crystal  symmetry  system  method  remark  result
ferroelectric orthorhombic hafnium oxide  -  scandium dopant on a hafnium site adjacent to a silicon dopant on a hafnium site, most favourable atomic arrangement for each defect charge  HSE06  the pair may not be bound; not checked against measurements  relaxation volume at charge -3, Fermi level at the top of the valence band 10.3 Å^3; relaxation volume of the defect with charge -3, electron chemical potential at the CBM 6.1 Å^3; biaxial strain coefficient of the formation energy ((001) plane, tensile strain positive) in charge state -3, Fermi energy at the valence-band maximum -249 meV/%; formation energy change per unit tensile strain under [100] uniaxial stress, q = -3, EF at the valence band maximum -14 meV/%
reaction Rh(acac)(CO)2* → Rh(CO)2* + acac* on Rh(211) precovered with 1.7 acac per nm²  -  1.78 nm² cell, acac: acetylacetonate  harmonic transition-state theory on rev-vdW-DF2  this method missed its lab check on clean surfaces' barriers; may be too fast, as any rise to the separated fragments isn't counted  log10 of the forward rate coefficient in s⁻¹ at 200 °C 6.7; log10 of the forward rate coefficient in s⁻¹ at 300 °C 7.6; log10 of the forward rate coefficient in s⁻¹ at 400 °C 8.2
fluorinated rutile SnO2(110), with 9.3 F per nm²  -  ligand transfer F* + Si(CH3)4 → CH3* + SiF(CH3)3, which hands CH3 to a top Sn atom (originally bonded to 5 O and 1 F), 1.29 nm² cell  RPBE//r2SCAN+rVV10  r2SCAN+rVV10 missed its lab check on barriers; a higher saddle may lie on the way; a lower path may exist; sensitive to the slab's thickness  ΔE‡ relative to the adsorbed state 1.78 eV; ETS − E_separated reactants 1.93 eV; activation energy of the reverse reaction, measured from the adsorbed products 1.42 eV
purple plague  No. 225  V_Al–Ar complex, Ar adjacent to 4 Au and 6 Al  r2SCAN  not checked against measurements  interstitial Ar–vacancy binding energy without zero-point correction (positive = attractive) 2.89 eV; interstitial Ar–vacancy binding energy including zero-point energy (positive = attractive) 2.90 eV
second intermediate in the aqueous cleavage of the B-O bond of B(OH)2-OSi(OH)3 (a cluster model of borosilicate glass) by water  -  4 further explicit waters, in pure water, associative path; at this point: adduct  ωB97M-V/SMD//B3LYP-D4  -  bond order (Wiberg) of the B–O linkage to the departing fragment 0.68; partial charge on the central B from IAO population analysis 0.88 e; net atomic charge of the leaving O from IAO population analysis -0.89 e
amorphous InGaZnO4 with 6.9 OH per nm²  -  C atom (bonded to 3 H and N; C-N 1.46 Å; one of 2 alike) of intact adsorbed Hf(NEtMe)4, coverage 0.43 per nm²  r2SCAN ΔSCF on r2SCAN+rVV10 geometries  not checked against measurements; one small patch, and a learned potential made the glass; the surface is metastable, as it has a lower form; at best metastable, as a reacted form is lower  carbon 1s core-electron binding-energy shift relative to C bonded to 3 H and N in gaseous Hf(NEtMe)4, averaged over 4 such atoms -0.94 eV; ground-state (initial-state) contribution to the C 1s binding-energy shift relative to C bonded to 3 H and N in gaseous Hf(NEtMe)4, averaged over 4 such atoms 0.04 eV; ΔEFS for C 1s relative to C bonded to 3 H and N in gaseous Hf(NEtMe)4, mean of 4 such atoms -0.98 eV
Si2Cl6 adsorbed on Si-terminated IrSi(011) (axes b < a < c) precovered with 7.6 Cl per nm²  -  1.57 nm² cell  RPBE//rev-vdW-DF2  the same calculation in rev-vdW-DF2 missed its lab check on clean surfaces  adsorption energy (negative values indicate binding) 0.21 eV; shift in adsorption energy vs. the clean surface (positive if weaker) -0.19 eV
β-Si3N4  P63/m  Si on N's site next to Si on N's site, charge -1, spin 1/2, on the N site with 3 Si at a mean 1.73 Å and the N site with 3 Si at a mean 1.73 Å, about C1 symmetry, nucleus: Si with 3 N at 1.73 Å and 1 Si at 2.19 Å, 3.81 Å from the atom with the most spin  HSE06  this charge is never the stable one; the isotropic part lacks core polarization  smallest-magnitude principal value of the ²⁹Si hyperfine tensor -35.0 MHz; ²⁹Si hyperfine parameter A2 (principal values ordered by magnitude) -35.2 MHz; largest-magnitude principal value of the ²⁹Si hyperfine tensor -40.5 MHz
titanium-doped HfO₂ in the polar Pca2_1 phase, Ti on 12.5% of cation sites  -  (001) film, -2% biaxial strain, Hf₂₈Ti₄O₆₄ SQS cell, homogeneous polarization switching via Pbcm with O crossing the cation planes  r2SCAN+rVV10  -  transition-state cell volume normalised by the number of cation sites 31.43 Å^3; theoretical bandgap (at the transition state) 3.43 eV
p(2×2)-reconstructed Si(100) slab (initially adsorbate-free, tilted dimers) with HCl added at an areal density of 5.1 nm⁻²  -  recoil ejection of H from the surface, T = 0 K, cell area A = 1.18 nm², outward recoil ⊥ surface, H bound to 1 surface Si, height −0.81 Å relative to the topmost atom  r2SCAN molecular dynamics  not checked against measurements  estimated asymptotic outward kinetic energy of H for an initial recoil energy of 3.906 eV 0.12 eV; estimated asymptotic outward kinetic energy of H for an initial recoil energy of 4.121 eV 0.14 eV; estimated asymptotic outward kinetic energy of H for an initial recoil energy of 5.336 eV 1.48 eV
V_Si with 3 H atoms added, near the interface of HfSiO₄ on Si(001)  -  interface 1 (HfSiO₄ on the upper Si(001) face), 3.1 Å into the Si  HSE06  one site in one model; includes a wider rearrangement of the stack; the defect moves or rebonds away from this site; not checked against measurements  EB (positive = exothermic binding) from 3 atomic H, same charge 0 on both sides of the reaction 7.46 eV; EB (positive = exothermic binding) from 3 atomic H, same charge -1 on both sides of the reaction 7.86 eV; Eb relative to 3 isolated H atoms (Eb > 0 if bound), EF at the valence band maximum of Si 7.71 eV; Eb(3 H), free-atom reference, positive if bound, EF = E_VBM + Eg/2 of Si 7.46 eV; binding energy relative to 3 free H atoms (positive if bound), Fermi level at the CBM of Si 7.63 eV
amorphous In-Ga mixed oxide with a molar In-to-Ga ratio of 1:5  -  Ga atom (bonded to 4 O; 3.84 Å from the defect) at an O vacancy (charge +2; the missing O was bonded to 1 In and 2 Ga; nearest metals Ga at 2.1 Å, Ga at 2.4 Å, In at 2.5 Å, Ga at 3.6 Å and Ga at 3.6 Å)  HSE06 on r2SCAN geometries  such values missed their lab check; a learned potential made the glass; includes a lasting rearrangement of the glass; the sign means little, as η is near 1  C_Q(⁷¹Ga) -16.0 MHz
bare Re(0001)  -  ordered monolayer of the phosphonic acid C4H11O3P (R-PO(OH)2 → RPO3H* + ½ H2, R = butyl), 3.81 molecules per nm², 1 per cell  rev-vdW-DF2  this kind of calculation missed its lab check  z_max(molecules) − z_max(uncoated surface), excluding H atoms 6.7 Å
amorphous Ga-Zn mixed oxide with a molar Ga-to-Zn ratio of 1:2  -  O atom (bonded to 1 Ga and 2 Zn; 2.74 Å from the defect) at an O vacancy (charge +2; the missing O was bonded to 1 Ga and 2 Zn; nearest metals Zn at 2.4 Å, Ga at 2.4 Å, Zn at 3.0 Å, Zn at 3.2 Å and Zn at 3.5 Å)  HSE06 on r2SCAN geometries  such values missed their lab check; a learned potential made the glass  ¹⁷O QCC (C_Q) 5.76 MHz
the gas-phase dissociative ionization e⁻ + YH(OiPr)2 → Y(OiPr)2 + H⁺ + 2 e⁻  -  -  B2GP-PLYP-D3(BJ)//ωB97X-D3(BJ)  not checked against measurements  0 K thermochemical limit for the reaction 16.37 eV
amorphous mixed oxide of indium, gallium and zinc in the atomic proportions 3:2:1  -  O atom (bonded to 1 In and 2 Ga; to 2 In and 2 Ga without the defect; 2.40 Å from the defect) at an O vacancy (charge +2; the missing O was bonded to 3 In and 1 Ga; nearest metals In at 2.3 Å, In at 2.4 Å, Ga at 2.4 Å, In at 2.5 Å and Ga at 3.7 Å)  r2SCAN  such values missed their lab check; a learned potential made the glass  ¹⁷O QCC (C_Q) 3.78 MHz; quadrupolar asymmetry parameter ηQ 0.78